Crystal; Space group; System; Theory; Remark; Result
SiF4 adsorbed on Ru/Si-terminated CsCl-type RuSi(110) precovered with 12.3 F per nm²; -; supercell area of 0.97 nm²; r2SCAN+rVV10//rev-vdW-DF2; "the same calculation in rev-vdW-DF2 missed its lab check on clean surfaces; the surface itself rearranges; the layer rearranges into a lower form than its reference; an adsorbed state may be short-lived; the layer has a lower arrangement that the search missed; may include a further rebuilding of the surface"; "energy of adsorption (negative = exothermic) -0.55 eV; adsorption energy relative to that on the clean surface (positive = destabilized) -0.28 eV"
ZnSe; -; Cl-N pair (Cl_Se–N_Se), charge 0, Cs symmetry, local vibrational mode: the 2nd highest of 4; DFT (r2SCAN); -; "harmonic frequency 545 cm⁻¹; harmonic frequency calculated in the 64-atom host supercell with one k-point 549 cm⁻¹; harmonic frequency ω with nitrogen-15 substituted for the defect's nitrogen-14 atom 528 cm⁻¹"
HF2⁻ attack on a Si(OSiH3)F2-OSiH3 cluster representing SiO2 with Si–O bond rupture in aqueous medium; -; no extra explicit waters, [etchant] = 1 mol/L, by an associative mechanism; ωB97M-V/C-PCM//B3LYP-D4; "this method missed its lab check; with so few waters the separated reactants lie too high, so the etchant seems too reactive"; "G(reactant complex) − G(separated reactants) at 25 °C 10.1 kJ mol⁻¹; ΔG_TS1 relative to the sum of the isolated reactants (Si–F bond making, T = 25 °C) 11.0 kJ mol⁻¹; Gibbs free energy of the first intermediate (adduct) relative to the separated reactants at 25 °C -10.0 kJ mol⁻¹; ΔG‡ of TS2 (Si–F bond making with H transfer, 25 °C) measured from the separated reactants 59.5 kJ mol⁻¹; second-intermediate free energy referenced to the free reactants (adduct, 25 °C) -3.4 kJ mol⁻¹; ΔG(separated reactants → adduct IM3) at 25 °C -6.9 kJ mol⁻¹"
CH3C* + O* -> CH2C* + OH* on Ir (100); -; -; rev-vdW-DF2; -; "d_TS(C-H), breaking bond 1.37 Å; r(H···O) of the newly forming bond in the transition structure 1.26 Å; rigid-slab imaginary frequency at the first-order saddle point, given as a positive number 1293 cm⁻¹; net Bader charge on the adsorbate in the activated complex -0.76 e; zero-point energy correction to the forward activation energy -0.11 eV"
a-InZnO (In:Zn = 2:1); -; O atom (bonded to 3 In and 1 Zn at 2.02 to 2.43 Å), defect-free quenched configuration #4; DFT (r2SCAN); "such values missed their lab check; a learned potential made the glass"; "¹⁷O C_Q 1.86 MHz; quadrupole asymmetry parameter η 0.85"
MoC; P-6m2; Ge substituting for C (Ge_C); DFT (r2SCAN); not checked against measurements; Ge impurity formation energy, referenced to bulk Ge and diamond 3.94 eV
AlN; -; P substituting for Al (P_Al), total magnetic moment 1 μB for q = +1 and 0 μB for q = 0, metastable configuration at q = 0; DFT (r2SCAN); "one charge is never the lowest (negative U); this method missed its lab check"; "trap level E_t − E_v (+1/0) 2.99 eV; trap depth E_c − E_t (+1/0) 1.92 eV"
pristine W(110); -; "F atom (bonded to B, and to W of the surface; one of 3 alike) of intact adsorbed BF3, at a coverage of 0.88/nm²"; r2SCAN ΔSCF on r2SCAN+rVV10 geometries; not checked against measurements; "F 1s BE shift (after adding the work function of the surface without adsorbates, reference: F attached to B in BF3 vapor) -3.78 eV; F 1s BE shift, initial-state part (adsorbate-free surface WF added, reference: F bonded to B in gas-phase BF3) 0.16 eV; F 1s BE shift due to final-state effects, referenced to F bound to B in BF3 vapor (WF of the adsorbate-free surface added to the BE) -3.94 eV"
uncovered (110) surface of SnO2 with the rutile structure; -; ordered monolayer of the carboxylic acid C12H22O2 (R-COOH → RCOO* + H*, R = undec-10-enyl, H* on a surface anion), 3.11 molecules/nm², 2 per cell; rev-vdW-DF2; "this kind of calculation missed its lab check; sensitive to the slab's thickness; such changes were mostly too negative"; ΔΦ (vacuum level shift, no band bending) -1.67 eV
HfSiO4 film on the Si(001) substrate; -; "Si atom (bonded to 3 O at 1.62 to 1.65 Å and 1 Si at 2.39 Å; 1.2 Å from the defect's centre; 6.1 Å into the amorphous HfSiO4 from the interface) at an O vacancy (charge 0; 5.7 Å into the amorphous HfSiO4 from the interface) in a stack"; r2SCAN ΔSCF on HSE06 geometries; "atoms' shifts narrowly missed their lab check; one small model of the interface; the frozen core made Si's shifts 12% too large in test molecules"; Si 2p chemical shift relative to the same atom in the absence of the defect -0.62 eV
wz-CdS (P6_3mc) with 2.78% Br substitution on the S sublattice, 5.5×10²⁰ cm⁻³; -; neutral dopant repeated periodically, cell clamped at the dopant-free r2SCAN+rVV10 lattice, SO coupling ignored; HSE06 on r2SCAN geometries; this method missed its lab check; "rigid-band blue shift of the absorption edge of the undoped host at the same electron density 1.106 eV; optical effective mass of the undoped host in the rigid-band approximation at the same electron concentration 0.358 m_0; unscreened plasma energy of the undoped host in the rigid-band approximation at the same electron concentration 1.46 eV"
a-In–Ga–Zn–O with cation ratio In:Ga:Zn = 3:1:2; -; "H atom (neighbours In at 1.79 Å (which has 4 O), Zn at 2.12 Å (4 O); nearest O at 2.37 and 2.58 Å) at an O vacancy with one H 2.7 Å away (charge 0; as H on metal; the missing O was bonded to 1 In, 1 Ga and 2 Zn; the metals nearest to the vacant site are Ga at 1.7 Å, In at 2.0 Å, Zn at 2.8 Å, Zn at 3.0 Å and Zn at 3.0 Å)"; DFT (r2SCAN); "not checked against measurements; a learned potential made the glass; it may ionize in a larger cell; this form is never the stable one in HSE06"; "¹H isotropic hyperfine parameter a 112 MHz; principal ¹H hyperfine coupling constant of least magnitude 111 MHz; principal hyperfine parameter A_ii of ¹H (second largest in magnitude) 112 MHz; ¹H hyperfine interaction along the principal axis of strongest coupling 113 MHz"
MgSiO3 in the amorphous state; -; one Kr atom, at the minimum-energy site of one simulation cell, centre 2.23 Å from the closest atom of the guest-free glass, closest contact Kr···O = 2.92 Å; rev-vdW-DF2 on r2SCAN+rVV10 geometries; "not checked against measurements; a learned potential made the glass; bonds of the glass change"; solution energy E_sol (gas-phase reference, negative = bound) 0.47 eV
interstitial Ni atom in densified a-SiO2; -; charge q = +1, average of all cells; HSE06 on r2SCAN geometries; "not checked against measurements; the glass is a bond-switching model"; effective migration barrier over 10 Å, measured from the lowest site 0.62 eV
Si44O66 model of amorphous SiOₓ with x = 1.5; -; reaction Si-O + HCl → Si-Cl + H-O of one molecule with one Si-O bond, site selected as typical, Si–O distance 1.63 Å, first shell of 4 O for the attacked Si and 2 Si for the leaving O, Si–O–Si = 156°; rev-vdW-DF2 on r2SCAN+rVV10 geometries; "the same calculation in r2SCAN+rVV10 missed its lab check on reaction energies; the glass is a bond-switching model"; reaction energy ΔE referenced to the isolated molecule and the bare glass, negative if favorable 0.85 eV
Ta5N6; P6_3/mcm; Be substituting for Ta (Be_Ta), energetically preferred site among the inequivalent ones; DFT (r2SCAN); -; "q_Bader(Be) 1.74 e; magnetic moment on the Be atom 0 Bohr magnetons; defect relaxation volume -3.7 Å^3; shortest beryllium-nitrogen distance 1.70 Å"